Simulation summary

r2SCAN+rVV10 gives tetragonal BaBeS2 in I-4m2 a theoretical density of 4.24 g/cm3, a formation energy ΔEcp relative to the most competing phases of 197 meV per atom and a cohesive energy of 4.71 eV atom⁻¹.
r²SCAN predicts that rhombohedral YInS2 in R-3m has an enthalpy of formation of -1.6 eV atom⁻¹.
r2SCAN+rVV10 gives monoclinic NiHf2S4 in Cm a magnetic moment per atom of 0.0 μB per atom.
r²SCAN gives tetragonal RhAsO4 in I4_1md an electronic dielectric permittivity εel (r2SCAN meta-GGA) of 7.47.
r2SCAN with independent particles and HSE06's gap, where absorption reaches 1 per μm predicts that trigonal Mg2BeP2 in P3m1 (remark: by direct transitions alone, 1.40 eV above the indirect gap) has a photon energy at α = 1 × 10⁴ cm⁻¹ of 2.83 eV.
r2SCAN+rVV10 predicts that RbNbBr6 in F-43m has a theoretical density of 3.87 g/cm3 and a cohesive energy of 3.32 eV atom⁻¹.
PBEsol, for one domain at 0 K predicts that tetragonal LiMgPS4 in I-4 has an absolute value of the piezoelectric charge constant d33 along the c axis of 0.0 pC/N.
r2SCAN+rVV10 predicts that tetragonal Na6CdTe4 in P-42m has a magnetic moment per atom of 0.0 μB per atom.
a learned potential, in random cells that it relaxed and DFT didn't gives HfCo2Si2 in I4/mmm (pair: Co Si) an ordering energy from a machine-learning potential, with cells relaxed by the potential rather than by DFT of 346 meV per atom.
HSE06 predicts that monoclinic NaScO2 in C2/c has a calculated direct band gap of 5.64 eV.
r2SCAN+rVV10 predicts that tetragonal BeTeCl2 in I-4m2 has an enthalpy of formation of -1.2 eV atom⁻¹.
r2SCAN+rVV10 predicts that LiTbTe2 in I41/amd (remark: 4f moments left out) has a magnetic moment per atom of 0.0 μB per atom.